Au<sub>2</sub>PtY (space group I4/mmm, no. 139) by r2SCAN meta-GGA → reflectivity at 450 nm 48 %, reflectivity at 550 nm 50 %, reflectivity at 633 nm 54 %, reflectivity at 650 nm 54 %
FeCo<sub>3</sub>Li<sub>3</sub>O<sub>8</sub> (space group C2/m, no. 12) by HSE06 hybrid DFT → largest unsigned sphere-projected magnetic moment among iron sites 1.87 μ_B
In<sub>2</sub>ZnIr<sub>2</sub>RhY<sub>3</sub> (space group Amm2, no. 38) by r2SCAN meta-GGA → plasma frequency ω<sub>p</sub> 3.14 eV, rms electron group velocity at E<sub>F</sub> 3.33 ×10⁵ m/s, product of resistivity and mean free path 18.9 ×10⁻¹⁶ Ω m², lowest plasma frequency ω<sub>p</sub> 2.78 eV, highest plasma frequency ω<sub>p</sub> in any direction 3.62 eV, ρ<sub>0λ</sub> along the best axis 13.1 ×10⁻¹⁶ Ω m²
La<sub>2</sub>Ba<sub>3</sub>Ge<sub>4</sub> (space group P2<sub>1</sub>/c, no. 14) by r2SCAN meta-GGA → Ge 4s PDOS per atom integrated over occupied states 1.5, band center ε_4s − E<sub>VBM</sub> of occupied Ge states -7.82 eV, Ge 4p PDOS per atom integrated over occupied states 3.5, band center ε_4p − E<sub>VBM</sub> of occupied Ge states -1.66 eV
CdLiF<sub>4</sub> (space group P-1, no. 2) by r2SCAN meta-GGA → total magnetic moment per atom 0.17 μB per atom
Ta2NbW (space group P4/mmm) by r2SCAN meta-GGA → wavelength at the reflectance minimum 560 nm, reflectance at the local minimum of the reflection spectrum 46 %
C<sub>10</sub>H<sub>9</sub>O<sub>3</sub>N<sub>2</sub>Cl·H<sub>2</sub>O (space group P1, no. 1) by r2SCAN+rVV10 → E<sub>hull</sub> 255 meV atom⁻¹, cohesive energy 4.82 eV per atom, calculated density 1.64 g cm⁻³
RuCoBa<sub>2</sub>O<sub>6</sub> (space group Cm, no. 8) by r2SCAN+U shifted to the HSE06 gap → calculated blueshift of the absorption onset from the bandgap 0.18 eV, photon energy at which the direct absorption coefficient reaches 10 μm⁻¹ 2.33 eV, optical absorption coefficient for vertical transitions at a wavelength of 589 nm 1.0 per μm, limiting efficiency of a 0.5-micrometre-thick solar cell based on the direct absorption spectrum 21.8 %
Pt<sub>3</sub>Ce<sub>7</sub> (space group P6<sub>3</sub>mc, no. 186) by r2SCAN meta-GGA → maximum sphere-projected spin moment 1.02 μ_B, splitting between spin-up and spin-down bands averaged over the top 1 eV of filled states 0.018 eV, average spin splitting within 1 eV above the conduction band minimum 0.010 eV, maximal spin polarization P of the charge current 7 %, energy of the lowest competing magnetic order relative to the lowest altermagnetic order 2.0 meV per magnetic atom
C<sub>3</sub>H<sub>2</sub>KN<sub>5</sub>O<sub>5</sub> (space group P2<sub>1</sub>/c, no. 14) by r2SCAN+rVV10 → d<sub>NN</sub>(N–H) 1.01 Å, d<sub>NN</sub>(O–N) 1.24 Å, d<sub>NN</sub>(C–N) 1.29 Å, d<sub>NN</sub>(C–O) 1.35 Å, d<sub>NN</sub>(K–O) 2.66 Å
CsIn4Br5 (space group I4/mmm) by r2SCAN+rVV10 → E(VB) − E(VB−1) 0.29 eV
InNF (space group C2/m, no. 12) by HSE06 hybrid DFT → calculated direct band gap 3.23 eV, calculated band gap with SOC 2.21 eV
PdAg<sub>2</sub>P<sub>2</sub>O<sub>7</sub> (space group C2/c, no. 15) by GW (G0W0@r2SCAN) → calculated energy gap 3.68 eV
YbVAs<sub>2</sub>O<sub>8</sub> (space group C2/m, no. 12) by r2SCAN+U → magnetic polarization J 0.077 T, electron spin polarisation at ε<sub>F</sub> 100 %
AlCdAsSe (space group R3m, no. 160) by r2SCAN+rVV10 → main component V<sub>zz</sub> of the EFG tensor at Cd -8.47 ×10²¹ V/m², cadmium electric field gradient (EFG) asymmetry parameter 0.00, main component V<sub>zz</sub> of the EFG tensor at Al 1.17 ×10²¹ V/m², aluminum electric field gradient (EFG) asymmetry parameter 0.00, Al quadrupolar coupling constant C<sub>Q</sub> (absolute value) 4.16 MHz, position of the highest-frequency peak in the aluminum NQR spectrum 1.25 MHz
IrMg<sub>2</sub>Sr (space group Cmcm, no. 63) by r2SCAN meta-GGA → absorption cross section per particle volume (C<sub>abs</sub>/V) for a small sphere immersed in water, 400 to 700 nm 20 μm²/μm³, absorption cross section per particle volume (C<sub>abs</sub>/V) for a small sphere immersed in water, 700 to 1350 nm 7.5 μm²/μm³